Simulation summary

1. single Ag atom adsorbed on graphene: PBEsol (remark: the same calculation in r2SCAN+rVV10 missed its lab check on metal adatoms) adatom adsorption energy E_ads (gas-phase atom as zero, negative if bound) -0.103 eV
2. Si on Mo's site in free-standing monolayer MoSi2N4: r2SCAN+rVV10 + SOC (remark: its spin or shape changed in this method; such values missed their lab check) charge-state transition level (0/1+) referenced to the VBM -0.10 eV, charge-state transition level (0/1+) under the CBM 2.00 eV, absolute (+1/0) transition level (vacuum level = 0) -5.58 eV, charge-state transition level (1-/0) referenced to the VBM 0.77 eV, charge-state transition level (1-/0) under the CBM 1.13 eV, absolute (0/-1) transition level (vacuum level = 0) -4.70 eV
3. Ru(0001), with a full layer of H in fcc hollows, O atom (bonded to 2 O, and to Ru of the surface) of intact adsorbed O3, coverage 0.99 per nm²: PBEsol ΔSCF on r2SCAN+rVV10 geometries (remark: at best metastable, as a reacted form is lower; a bond of the surface opens) O 1s core-level binding energy relative to EF (calibrated against one experimental peak) 533.30 eV
4. Si-terminated bare CoSi2(111) surface (outermost trilayer Si-Co-Si), C atom (bonded to 2 H, N and C; one of 4 alike) of intact adsorbed Hf(NEtMe)4, adsorbed at a surface density of 0.91 × 10¹⁴ per cm²: RPBE ΔSCF on r2SCAN+rVV10 geometries (remark: not checked against measurements; the hole is probably overscreened in this small cell; a charge-transfer final state, so the main line may lie higher) core-level C 1s binding-energy shift (relative to C bonded to 2 H, N and C in gaseous Hf(NEtMe)4, after adding the adsorbate-free surface's work function) 0.62 eV
5. gas-phase reaction Ir(EtCp)(C2H4)2 + NH3 → Ir(NH2)(C2H4)2 + EtCpH: r2SCAN-D4//PBE0-D3(BJ) (remark: not checked against measurements) enthalpy of reaction at 298 K 205.4 kJ mol⁻¹
6. the reaction AlH2(N(CH3)2)* → AlH(N(CH3)2)* + H* on Mo(110): harmonic transition-state theory on rev-vdW-DF2 (remark: this method missed its lab check on barriers) decadic logarithm of the forward rate coefficient in s⁻¹ at 200 °C 12.7, decadic logarithm of the forward rate coefficient in s⁻¹ at 300 °C 12.7, decadic logarithm of the forward rate coefficient in s⁻¹ at 400 °C 12.8, reactive sticking coefficient at 300 °C (log10) 0.0
7. amorphous oxide of In and Ga in the atomic ratio 1:2, O atom (bonded to 1 In and 2 Ga; 3.71 Å from the defect) at an O vacancy (charge 0; the missing O was bonded to 1 In and 2 Ga; nearest metals Ga at 1.4 Å, Ga at 2.0 Å, In at 2.1 Å, Ga at 3.4 Å and Ga at 3.4 Å): r2SCAN (remark: not checked against measurements; a learned potential made the glass; with the core hole its sign may differ) initial-state O 1s binding energy relative to the average for oxygen in the defect-free film -0.91 eV, O 1s binding energy shift without final-state effects, relative to the same atom in the absence of the defect -0.02 eV
8. InGaZnO4 (amorphous, quench rate = 3 K/ps), O atom (bonded to 1 In, 2 Ga and 1 Zn; 2.91 Å from the defect) at interstitial H (charge -1; as H on metal; nearest metals Zn at 1.8 Å, Zn at 2.0 Å, Ga at 2.0 Å, Ga at 2.8 Å and Zn at 3.1 Å): r2SCAN (remark: such values missed their lab check; a learned potential made the glass; usually not the lowest form at this charge) ¹⁷O C_Q 3.54 MHz, EFG asymmetry parameter η 0.52
9. gas-phase dissociative ionization e⁻ + InF3(thf) → InF3⁺ + THF + 2 e⁻, thf: tetrahydrofuran: PBE0-D3(BJ)//ωB97X-D3(BJ) (remark: not checked against measurements) 0 K thermochemical limit for the reaction 14.04 eV
10. Ga3≡N• dangling bond near the Si3N4/polar Al0.25Ga0.75N interfaces, 0.9 Å into the Al0.25Ga0.75N from interface 2, the N face, (000-1), of Al0.25Ga0.75N against Si3N4, total charge 0, reaction: N-H + H′2 → N-H′ + HH′: r2SCAN+rVV10 + transition-state theory with a kT/h prefactor (remark: one path at one site in one model; an end point may not be fully relaxed; more than one step, with one saddle converged; not checked against measurements) log10 of the ZPE-corrected forward rate constant in s⁻¹ at 125 °C 2.5, log10 of the ZPE-corrected forward rate constant in s⁻¹ at 400 °C 7.0
11. gas-phase protolysis Ru(CH3)Cp(CO)2 + HCl → RuCpCl(CO)2 + CH4: ωB97M-V//ωB97X-D3(BJ) (remark: this method missed its lab check on activation energies; one step's saddle wasn't found in DFT) singlet TS enthalpy at 298 K with respect to the isolated reactants (step 1 of 2) 80.9 kJ mol⁻¹
12. the aqueous cleavage of the Si-N bond of Si(NHSiH3)2F-NHSiH3 (a cluster model of silicon nitride) by F⁻, 3 further explicit waters, etchant at 1 mol/L, associative path: ωB97M-V/C-PCM//B3LYP-D4 (remark: this method missed its lab check) ΔG(INT3, adduct) vs. separated reactants at 25 °C 44.9 kJ mol⁻¹, free energy ΔG of the fourth reaction intermediate referenced to infinitely separated reactants (adduct, 25 °C) 46.0 kJ mol⁻¹, fourth transition-state free energy with respect to infinitely separated reactants (silicon–nitrogen bond cleavage, 25 °C) 45.1 kJ mol⁻¹, Gibbs free energy of the product complex relative to the separated reactants at 25 °C -20.7 kJ mol⁻¹